Simulation summary

Calculations on an O atom (of a hydroxyl; neighbours Zn at 2.04 Å (which has 4 O), In at 2.25 Å (6 O), In at 2.37 Å (6 O); H at 0.969 Å; 0.97 Å from the defect) at interstitial H (charge +1; as a hydroxyl; nearest metals Zn at 2.3 Å, Zn at 2.3 Å, In at 2.5 Å, In at 2.6 Å and In at 2.7 Å) in amorphous In-Zn oxide (In:Zn = 5:1) (1 eV broadening, energy scale calibrated to ZnO's measured peak) with LAK with a full core hole on r2SCAN geometries (remark: such values missed their lab check; a learned potential made the glass) yield an onset energy of the oxygen K-edge NEXAFS spectrum at the 0.25 Mb level of 533.47 eV, a center of gravity of the O K-edge absorption from 528 to 548 eV of 539.06 eV, an E_peak (O K-edge XAS, peak 1 of 2) of 535.7 eV and an O K-edge NEXAFS peak energy (2nd peak out of 2) of 539.5 eV.
With hybrid DFT (HSE06), we obtain for an interstitial C atom in zincblende GaAs (total magnetic moment 2 μB for q = 0 and 1 μB for q = -1) (remark: the spin is unsure; one vibration describes it poorly; such barriers missed their lab check, and real ones can be far lower) an electron capture barrier E_b (classical, CCD, initial charge state q = 0) of 0.02 eV and a Marcus electron-capture barrier, q = 0 of 0.01 eV.
Calculations on a surface O atom (bonded to 3 Zr, and to Hf of the adsorbate; 1.0 Å below the adsorbate-free surface's top heavy atom) beside the adsorbed product of the step O-Hf(NMe2)3* + H2O → O-Hf(NMe2)2(OH)* + HNMe2 (earlier: Hf(NMe2)4 binds at O-H and loses NMe2 as HNMe2) on hydroxylated monoclinic ZrO2(-111), with 4.5 bridging OH per nm² (coverage 0.75 per nm²) with r2SCAN+rVV10 (remark: the product may have lower forms) yield a min. O-Zr bond distance of 2.20 angstrom, a max. O-Zr bond distance of 2.33 angstrom and a d(O–Hf_ads) of 2.17 angstrom.
Calculations on SiCl4* → SiCl3* + Cl* on Co/Si-terminated CoSi(100) with 1.9 EtCp/nm² preadsorbed (1.56 nm² surface supercell) with rev-vdW-DF2 (remark: DFT didn't follow the whole path) yield a d_TS(Cl-Si), breaking bond of 2.19 angstrom, a modulus of the imaginary harmonic frequency of the transition structure on a rigid slab of 135 cm⁻¹, a net Bader charge on the adsorbate in the activated complex of -0.32 e and a ZPE correction to E_a,fwd of -0.04 eV.
Calculations on a free-standing (001) film of 2 cation layers cut from tetragonal (P42/nmc) HfO2 (indexed on a 3.6 × 3.6 × 5.2 Å cell, with 2 H2O taken up on each face per 25 Å² cell) with HSE06 on r2SCAN+rVV10 geometries (remark: not checked against measurements; it may have no barrier to the lower form; sensitive to the arrangement of H; only metastable) yield a magnitude of the vacuum-level step across the film of 0.51 eV.
Calculations on the aqueous oxidation of the Si-Si bond of SiF3-Si(GeH3)3 (a cluster model of SiGe) by HO2⁻ (3 further explicit waters, etchant at 1 mol/L, multistep oxidation) with LC-ωPBE-D3(BJ)/SMD//B3LYP-D4 (remark: this method missed its lab check; another path, with a much lower barrier, may be taken instead) yield an effective activation Gibbs energy at 25 °C (maximum rise above the lowest preceding minimum, reactants included) of 57.3 kJ mol⁻¹ and a log₁₀(k_TST/s⁻¹) per bond (25 °C, [etchant] = 1 M) of 2.8.
Calculations on the first transition state in the aqueous cleavage of the Si-C bond of Si(OH)3-CH3 (a cluster model of a low-k organosilicate) by water (6 further explicit waters, in pure water, dissociative path; at this point: Si-C breaks and 3 H transfers) with B3LYP-D4/C-PCM yield a d(Si–C) for the bond to the leaving group of 2.028 angstrom and an unsigned wavenumber of the imaginary mode of 1048 cm⁻¹.
Calculations on the etch step (*O)3SiF + HCl(g) + NH3(g) → (*O)2SiClF + *OH + NH3(g) (HCl breaking the Si-O back bond, with NH3 as the proton's relay) on α-cristobalite SiO2(101) with 4.9 single silanols per nm² (1.63 nm² cell) with HSE06-D3(BJ)//r2SCAN+rVV10 (remark: r2SCAN+rVV10 missed its lab check on barriers; a higher saddle may lie on the way; a proton is already shared or passed in the adsorbed state; the saddle covers only a later part of the step) yield an E(TS) − E(adsorbed reactants) of 2.16 eV.
With transition-state theory with Eckart tunneling on PBE0-D3(BJ)//ωB97X-D3(BJ), we obtain for the gas-phase abstraction pathway from TiF4 + GeH3 to TiF3 + GeH3F (remark: not checked against measurements) a log10(k_∞/cm³ molecule⁻¹ s⁻¹) at 100 °C of -18.2, a log10(k_∞/cm³ molecule⁻¹ s⁻¹) at 200 °C of -17.0, a log10(k_∞/cm³ molecule⁻¹ s⁻¹) at 300 °C of -16.2 and a log10(k_∞/cm³ molecule⁻¹ s⁻¹) at 400 °C of -15.7.
Calculations on an O atom (bonded to 3 In at 2.09 to 2.14 Å) in a-In–Ga–Zn–O with cation ratio In:Ga:Zn = 3:2:1 (defect-free, melt-quenched sample 4) with r2SCAN with semicore states (remark: such values missed their lab check; a learned potential made the glass) yield a nuclear quadrupole coupling constant C_Q of ¹⁷O of 4.77 MHz.
With r2SCAN on r2SCAN+rVV10 geometries, we obtain for HfS2 (P-3m1) with V replacing 4.17% of the Hf atoms, i.e. 6.2×10²⁰ V atoms per cm³ (neutral dopants periodically arranged in the layered bulk, cell fixed to the undoped r2SCAN+rVV10 one, spin-orbit interaction omitted) (remark: not checked against measurements) a theoretical change in E_g with doping (host-like valence edge to host-like conduction edge) of -0.012 eV.
With RPBE on r2SCAN geometries, we obtain for a Ni-on-C substitution in HfC (space group Fm-3m) (chemical potentials bounded by the elemental phases or spontaneous vacancy formation, competing compounds not considered) (remark: not checked against measurements) a heat of solution of bulk nickel at the Hf-rich limit of 2.16 eV and a heat of solution of bulk nickel at the C-rich limit of 3.28 eV.
Calculations on a Hg-on-Mg substitution in periclase (MgO) (charge -1, spin 1/2, about Oh symmetry, nucleus: Mg with 6 O at 1.93 to 2.13 Å, 4.29 Å from the atom with the most spin, mean of 6 alike) with r2SCAN on HSE06 geometries (remark: the isotropic part lacks core polarization) yield an A_iso(²⁵Mg) of -6.56 MHz and an axial component b of the ²⁵Mg hyperfine tensor (A_∥ = A_iso + 2b) of -0.34 MHz.
With PBEsol on HSE06 geometries, we obtain for an Au substitutional adjacent to an interstitial Cr atom in c-Si (charge +1, spin 1, about C3v symmetry, nucleus: Si with 4 Si at 2.34 to 2.35 Å, 4.82 Å from the atom with the most spin, mean of 3 alike) (remark: may be spin-contaminated; the isotropic part lacks core polarization) an isotropic HFCC of ²⁹Si of -11.2 MHz and a b(²⁹Si) (A∥ = a + 2b) of -0.76 MHz.
Calculations on the transition state of the gas-phase ligand exchange Rh(acac)(cod) + SiH2I2 → Rh(cod)I + SiH2IOC(CH3)(CHC(CH3)(O)) (singlet path; acac: acetylacetonate, cod: 1,5-cyclooctadiene) with ωB97X-D3(BJ) yield a breaking Rh–O bond length of 2.12 angstrom, a MBO(Rh–O) for the breaking bond of 0.42, a breaking Si–I bond length of 2.59 angstrom, a MBO(Si–I) for the breaking bond of 0.88, a length of the forming Rh–I bond of 2.91 angstrom and a BO_Mayer(Rh–I) of the forming bond of 0.35.
With r2SCAN with half a core hole, we obtain for an O atom (neighbours Zn at 1.94 Å (which has 3 O), Zn at 1.97 Å (4 O), Zn at 1.99 Å (3 O), Zn at 2.03 Å (4 O); 2.61 Å from the defect) at an O vacancy (charge 0; the missing O was bonded to 2 In and 2 Zn; nearest metals In at 1.7 Å, Zn at 1.7 Å, In at 2.4 Å, Zn at 2.7 Å and Zn at 3.1 Å) in a-In–Ga–Zn–O with cation ratio In:Ga:Zn = 5:1:6 (remark: such values missed their lab check; a learned potential made the glass) a change in oxygen K-edge X-ray absorption onset energy from that of the same atom without the defect of -0.44 eV and a centre-of-gravity shift of the O K-edge absorption spectrum with respect to the same atom in the defect-free cell of -0.24 eV.
With ωB97M-V//ωB97X-D3(BJ), we obtain for the reactant complex for gas-phase oxidative addition of HF to RhCl(CO)2 to give RhHClF(CO)2 (S = 0) (remark: not checked against measurements) a H(298 K) − ΣH(free reactants, 298 K) of -77.3 kJ mol⁻¹.
With PBEsol on r2SCAN geometries, we obtain for vacancy-assisted K migration in TiRu (space group Pm-3m) (Ti-site species + V_Ti pair, chemical-potential range cut off by elemental precipitation or spontaneous vacancies, stability against other compounds not imposed) (remark: the same calculation in r2SCAN missed its lab check; may not be converged with the cell's size; an upper bound; diffusion in real samples may be far faster) a diffusion activation energy at the equilibrium vacancy concentration under Ru-rich conditions of 4.84 eV and a diffusion activation energy at the equilibrium vacancy concentration under Ti-rich conditions of 6.35 eV.
With harmonic transition-state theory on rev-vdW-DF2, we obtain for the decomposition of surface-bound RuF5 to surface-bound RuF4 and F on Al-terminated RuAl(100) bearing an F precoverage of 11.2 per nm² (1.07 nm² surface supercell) (remark: this method missed its lab check on clean surfaces' barriers; the surface itself rearranges; the layer rearranges into a higher form than its reference, and a lower one may exist; any barrier to entering the layer is left out) a log₁₀ of the reaction probability per gas-surface collision at 300 °C, without blocking by the layer of 0.0.
Calculations on the reaction Hf(N(CH3)2)3(Cp)* → Hf(cyclo[CCHCHCHCH])(N(CH3)2)3* + H* on Hf/N-terminated HfN(100) with harmonic transition-state theory on r2SCAN+rVV10//rev-vdW-DF2 (remark: the same calculation in rev-vdW-DF2 missed its lab check on barriers) yield a 200 °C forward rate constant, log10(k/s⁻¹) of 7.7, a 300 °C forward rate constant, log10(k/s⁻¹) of 8.7, a 400 °C forward rate constant, log10(k/s⁻¹) of 9.3 and a log10 of the reaction probability per incident gas molecule at 300 °C of 0.0.
Calculations on AlAs (F-43m) at 6.25% S occupancy of the As site (1.4×10²¹ S atoms per cm³) (periodically doped with neutral impurities, r2SCAN cell parameters from before doping, excluding SOC) with HSE06 on r2SCAN geometries (remark: this method missed its lab check) yield a m*_opt (undoped host, rigid bands, same electron concentration) of 0.427 mₑ and a bare plasma energy for the same number of electrons in the rigid bands of the undoped host of 2.10 eV.
Calculations on the Ru(0001)/w-Al0.67Sc0.33N(0001)/Ru(0001) junction in short circuit (8 cation planes thick, ordered alloy with zigzag chains of the rarer cation, hcp Ru strained to fit the film, abrupt single-domain model, with 1/3 N removed for each outermost cation at its top interface, at the bottom electrode) with r2SCAN+rVV10 (remark: this method missed its lab check; includes any change in the interface's bonding) yield an electron barrier change ΔΦ_n upon polarization switching (away from the electrode minus toward it) of -0.37 eV and an effective interfacial screening length of -0.016 angstrom.
Calculations on CH3CHI on the (110) surface of molybdenum precovered with 10.7 oxygen atoms per nm² (1.12 nm² surface supercell) with r2SCAN+rVV10//rev-vdW-DF2 (remark: the same calculation in rev-vdW-DF2 missed its lab check on clean surfaces; the layer rearranges into a higher form than its reference, and a lower one may exist; an adsorbed state may be short-lived; the layer has a lower arrangement that the search missed) yield a reaction energy to form it from the gases CH4, HI and H2 of 0.85 eV.
With RPBE ΔSCF on r2SCAN+rVV10 geometries, we obtain for a C atom (in C2H5; bonded to 3 H and C) of the adsorbed product of the step ZnEt2 → ZnEt* + Et* on bare (100)-oriented copper surface (adsorbed at a surface density of 0.99 × 10¹⁴ per cm²) (remark: not checked against measurements; the product may have lower forms) a C 1s CLS (reference: C bonded to 3 H and C in gas-phase Et2Zn, work function φ of the adsorbate-free surface added) of -1.68 eV.
Calculations on EtSH adsorbed on bare amorphous Al2O3 (molecularly adsorbed at 0.90 per nm²) with r2SCAN+rVV10 (remark: one small patch, and a learned potential made the glass; at best metastable, as a reacted form is lower in r2SCAN+rVV10) yield an E_def,surf of 0.28 eV, an adsorbate contribution to the deformation energy of 0.06 eV, an interaction energy between the deformed adsorbate and the deformed surface of -1.56 eV and a non-local van der Waals contribution to the adsorption energy of -0.23 eV.
Calculations on N2O on CO-precovered Ru(0001) (9.8 CO/nm²) (1.02 nm² surface supercell) with r2SCAN+rVV10//rev-vdW-DF2 (remark: the same calculation in rev-vdW-DF2 missed its lab check on clean surfaces) yield an adsorbate binding energy (negative = attractive) of -0.93 eV.
Calculations on Pt on Si's site in 3C-SiC (space group F-43m) (3C polytype, charge -1, spin 3/2, about Td symmetry, nucleus: Si with 4 C at 1.85 to 1.90 Å, 3.1 Å from the atom with the most spin, mean of 12 alike) with PBEsol on HSE06 geometries (remark: the isotropic part lacks core polarization) yield an isotropic HFCC of ²⁹Si of -0.07 MHz and a b(²⁹Si) (A∥ = a + 2b) of -0.17 MHz.
With r2SCAN+rVV10, we obtain for a regular Al-O bond near the interface of Al2O3-covered In0.5Ga0.5As(110) (1.8 Å into the amorphous Al2O3 from interface 1, the upper (110) face of In0.5Ga0.5As against Al2O3, total charge 0, reaction: Al-O + H2 → Al-H + H-O) (remark: one path at one site in one model; may include a change elsewhere in the stack; not checked against measurements) an activation barrier in the forward direction of 0.85 eV, an activation energy of the reverse reaction of 0.04 eV and an E_FS − E_IS of 0.81 eV.
Calculations on CH3OH* dissociation to CH3* + OH* on Ir(211) with 1.6 acac/nm² preadsorbed (1.82 nm² cell, acac: acetylacetonate) with r2SCAN+rVV10//rev-vdW-DF2 (remark: the same calculation in rev-vdW-DF2 missed its lab check on clean surfaces' barriers; the layer has a lower arrangement that the search missed; the barrier may be too high, as the path starts above the reactants' lowest state; the search may have missed a lower arrangement of the layer) yield a reaction barrier measured from the adsorbed reactant of 1.92 eV, an E_a of the reverse step, with the products adsorbed apart as the reference of 2.82 eV and an energy of the activated complex relative to the reactant in the gas phase of 0.62 eV.
With r2SCAN on r2SCAN+rVV10 geometries, we obtain for reacted acetylacetone (enol) (split into C5H7O2 (on Zn) and H (on O)) on adsorbate-free wurtzite-type ZnO(10-10) (adsorbed at a surface density of 0.75 × 10¹⁴ per cm²) (remark: other products may be lower) an adsorbate-induced VL shift vs. the surface before adsorption of -0.77 eV.
Calculations on a regular Si-Si bond with added Cl near the interface of Si4O5N2 on Si(001) (1.0 Å into the Si from interface 1) with DFT (r2SCAN) (remark: one site in one model; the defect moves or rebonds away from this site; its rebonding leaves an atom further out short of a bond; not checked against measurements) yield a Cl binding energy at fixed charge state q = 0 (free-atom reference, positive = bound) of 1.72 eV.
With LAK on r2SCAN geometries, we obtain for an O atom (bonded to 3 Ga; 3.78 Å from the defect) at interstitial H (charge +1; as a hydroxyl; nearest metals Ga at 2.5 Å, Ga at 2.5 Å, Ga at 2.8 Å, Ga at 2.9 Å and Ga at 3.2 Å) in amorphous Ga2O3 (a-Ga2O3) (remark: such values missed their lab check; a learned potential made the glass; includes a lasting rearrangement of the glass) a nuclear quadrupole coupling constant C_Q of ¹⁷O of 5.71 MHz.